Formula; Symmetry; System; Theory; Result
rhombohedral CCl2Lu2; R-3m; -; r2SCAN+rVV10; formation energy from the elements -1.88 eV/atom
tetragonal CrH3Ta; P4/nmm; spin-unpolarized; DFT-r2SCAN; V/N 7.4 Å³/atom
cubic AuLi3O; Pm-3m; -; DFT-r2SCAN; "crystal density 6.42 g/cm^3; ΔE vs. competing phases 138 meV atom⁻¹; energy of cohesion 3.46 eV/atom"
IrAlSi; F-43m; -; DFT-PBEsol; V/N 15.8 Å³/atom